First-principles data

Crystal; System; Method; Remark; Result
reduced-density amorphous InGaZnO4 (ρ = 5.53 g cm⁻³); "O atom (bonded to 1 In, 2 Ga and 1 Zn; 3.66 Å from the defect) at interstitial H (charge -1; as H on metal; nearest metals Zn at 1.6 Å, Zn at 2.0 Å, Zn at 2.6 Å, Ga at 3.1 Å and Ga at 3.2 Å)"; LAK on r2SCAN geometries; "such values missed their lab check; a learned potential made the glass; usually not the lowest form at this charge; the sign means little, as η is near 1"; NQCC C_Q for ¹⁷O -2.79 MHz
the reaction MoO2I2* + BH2* → MoO2I* + BH2I* on Mo(321); -; optB88-vdW//rev-vdW-DF2; "the same calculation in rev-vdW-DF2 missed its lab check; only an estimate, as no saddle converged"; reaction barrier referenced to the separately adsorbed reactants 1.44 eV
loss of one I atom from adsorbed MoO2I2 to the surface, forming MoO2I* and I*, on Si-terminated MoSi2(112) in the tetragonal phase; -; harmonic transition-state theory on optB88-vdW//rev-vdW-DF2; "the same calculation in rev-vdW-DF2 missed its lab check on barriers; the surface itself rearranges; the barrier may be too low, as DFT didn't follow the whole path"; "base-10 logarithm of the forward reaction rate constant in s⁻¹ at 200 °C 11.5; base-10 logarithm of the forward reaction rate constant in s⁻¹ at 300 °C 11.6; base-10 logarithm of the forward reaction rate constant in s⁻¹ at 400 °C 11.8; common logarithm of the rate constant of the back reaction in s⁻¹ per site, at 300 °C and unit coverages 2.5"
dissociative (e,2e) ionization of gas-phase W(N2) to W⁺ and neutral N2; -; CCSD(T)//ωB97X-D3(BJ); "not checked against measurements; a ground state's spin is unsure"; minimum energy thermochemically required for the reaction at 0 K 8.18 eV
a-SiO2 after densification; one N2 molecule, at one cell's lowest site, centred 2.97 Å from the nearest atom of the undisturbed glass, closest contact N to O 2.97 Å, at rest; r2SCAN+rVV10; the glass is a bond-switching model; "ω_harm of the guest (highest mode, fixed host) 2500 cm⁻¹; 2nd highest harmonic frequency from the guest-only partial Hessian 160 cm⁻¹; harmonic wavenumber ν̃ of the 3rd highest guest mode in a rigid glass matrix 140 cm⁻¹; 4th highest harmonic eigenfrequency of the guest with the glass immobilised 130 cm⁻¹; 5th highest harmonic eigenfrequency of the guest with the glass immobilised 100 cm⁻¹; 6th highest harmonic eigenfrequency of the guest with the glass immobilised 90 cm⁻¹"
amorphous Ga2O3; "O atom (bonded to 3 Ga; 3.72 Å from the defect) at interstitial H (charge -1; as H on metal; nearest metals Ga at 1.5 Å, Ga at 2.9 Å, Ga at 2.9 Å, Ga at 3.0 Å and Ga at 3.0 Å)"; LAK on r2SCAN geometries; "such values missed their lab check; a learned potential made the glass; usually not the lowest form at this charge; includes a lasting rearrangement of the glass"; NQCC C_Q for ¹⁷O 4.40 MHz
bare NiSi(010), in the setting Pnma, whose b is the shortest axis; reacted H2O2 (split into 2 × OH (on Si)), coverage 0.89 per nm²; r2SCAN on r2SCAN+rVV10 geometries; "the thin slab distorts; the surface is metastable, as it has a lower form; other products may be lower"; work function (WF) of the surface with the adsorbed species 4.63 eV
surface reaction COOH(ads) → CO2(ads) + H(ads) on ScSi(010) with mixed Sc/Si termination (c < a < b); -; optB88-vdW//rev-vdW-DF2; "not checked against measurements; the program warned about an electronic state"; reaction energy E_rxn, non-interacting separate adsorbates -1.39 eV
(3-aminopropyl)triethoxysilane adsorbed on bare Cu(111); coverage 0.67 per nm², intact; vdW-DF2; the same calculation in r2SCAN+rVV10 missed its lab check; ΔE_ads (negative means binding) -1.19 eV
p(2×2) asymmetric-dimer reconstruction of clean Si(100); "C atom (bonded to 2 H, C and Al; C-C 1.52 Å, C-Al 2.03 Å) of intact adsorbed AlEt3, coverage 0.85 per nm²"; HSE06 ΔSCF on r2SCAN+rVV10 geometries; "its lab check passed, but had no case like this; at best metastable, as a reacted form is lower"; carbon 1s ionisation energy referred to the adsorbate-free surface's vacuum level after calibration against a single measured line 288.05 eV
amorphous indium-zinc oxide (1:3 In:Zn); "O atom (bonded to 1 In and 3 Zn; 2.71 Å from the defect) at an O vacancy holding two H (charge 0; as two H on metals; the missing O was bonded to 2 In and 2 Zn; nearest metals Zn at 1.9 Å, Zn at 2.3 Å, In at 2.4 Å, In at 2.6 Å and Zn at 2.7 Å)"; HSE06 on r2SCAN geometries; "such values missed their lab check; a learned potential made the glass; includes a lasting rearrangement of the glass"; NQCC C_Q for ¹⁷O 2.05 MHz
second intermediate in the aqueous cleavage of the Si-O bond of Si(OH)3-OSiH3 (a cluster model of SiO2) by water (helped by acetic acid); "3 further explicit waters, etchant at 1 mol/L, associative path; at this point: adduct"; ωB97M-V/SMD//B3LYP-D4; -; "Wiberg bond index of the Si–O bond to the leaving group 0.52; partial charge on the central Si from IAO population analysis 1.86 e; IAO-derived partial atomic charge on the O being displaced -1.02 e"